Simulation summary

Calculations on a (11-1)-oriented surface of monoclinic Sr2Ca2NiMnNb2O12 [Cc] with DFT (r2SCAN) yield a surface formation energy of 1.36 J/m².
Calculations on the (010) surface of Nb2V10Au3Hg [Pmmm] with DFT-PBEsol yield a surface formation energy of 2.38 J/m².
With r²SCAN+rVV10, we obtain for a (312)-oriented surface of tetragonal HgSnAs2 [I-42d] a surface formation energy of 0.64 J/m².
With DFT (r2SCAN), we obtain for a (102)-oriented surface of chalcopyrite cadmium silicon diarsenide a surface formation energy of 0.65 J/m².
Calculations on a (01-11)-oriented surface of quartz-type aluminum orthoarsenate with DFT (r2SCAN) yield a surface formation energy of 1.04 J/m².
Calculations on the (10-12) surface of Hf4Ta3 [P6/mmm] with DFT (r2SCAN) yield a surface formation energy of 1.93 J/m².
Calculations on the (0001) surface of ZrTi3Cr2Mn6 [P3m1] with DFT (r2SCAN) yield a surface formation energy of 2.37 J/m².
Calculations on a (100)-oriented surface of cubic Ti3VN4 [Pm-3m] with DFT-PBEsol yield a surface formation energy of 1.46 J/m².
With DFT (r2SCAN), we obtain for a (10-17)-oriented surface of rhombohedral Y2Mn3Si [R-3m] a surface formation energy of 1.28 J/m².
With DFT (r2SCAN), we obtain for the (100) surface of MgTe [F-43m] a surface formation energy of 0.55 J/m².
With DFT (r2SCAN), we obtain for a (11-26)-oriented surface of rhombohedral TiCo2Be [R-3m] a surface formation energy of 2.50 J/m².
Calculations on a (213)-oriented surface of tetragonal dimagnesium silicate (Mg2SiO4) [I4/mmm] with DFT (r2SCAN) (remark: perhaps lowered by a distortion) yield a surface formation energy of 0.49 J/m².
Calculations on a (312)-oriented surface of monoclinic Y5Ni2 [C2/c] (treated as non-magnetic) with DFT (r2SCAN) yield a surface formation energy of 1.14 J/m².
Calculations on a (001)-oriented surface of triclinic nitrogen(IV) oxide (NO2) [P-1] with r²SCAN+rVV10 yield a surface formation energy of 0.10 J/m².
Calculations on a (211)-oriented surface of cubic magnesium polonide (MgPo) [F-43m] with r²SCAN+rVV10 yield a surface formation energy of 0.51 J/m².
With DFT (r2SCAN), we obtain for the (210) surface of Ti2Mn3CoGa2 [Pn-3m] a surface formation energy of 1.90 J/m².
With r²SCAN+rVV10, we obtain for the (10-13) surface of GeAt2 [P-3m1] a surface formation energy of 0.24 J/m².
As measured, MgAl2O4 (spinel, Fd-3m) has a mean surface energy of 1.8 J/m² (surface enthalpy, derived indirectly, oxide melt solution calorimetry). Calculations on a (101)-oriented surface of tetragonal magnesium aluminium oxide (MgAl2O4) [I-4] with DFT (r2SCAN) (remark: may be polar) yield a surface formation energy of 1.68 J/m².
Calculations on a (123)-oriented surface of tetragonal AgBI4 [I-4] with DFT (r2SCAN) (remark: perhaps lowered by a distortion) yield a surface formation energy of 0.11 J/m².
Calculations on the (111) surface of Cs3Ba2SrBi3 [Amm2] with r²SCAN+rVV10 (remark: may be polar) yield a surface formation energy of 0.39 J/m².
Calculations on a (100)-oriented surface of tetragonal AgMn2AlTe4 [I-4] with r²SCAN+rVV10 yield a surface formation energy of 0.77 J/m².
With DFT (r2SCAN), we obtain for the (100) surface of MgSc2O4 [Fd-3m] a surface formation energy of 1.30 J/m².
Calculations on a (111)-oriented surface of pyrochlore cadmium pyrotantalate with DFT (r2SCAN) yield a surface formation energy of 1.43 J/m².
With DFT (r2SCAN), we obtain for the (110) surface of LiBe4In4Al5Si6N20 [Pc] (remark: may be polar) a surface formation energy of 2.16 J/m².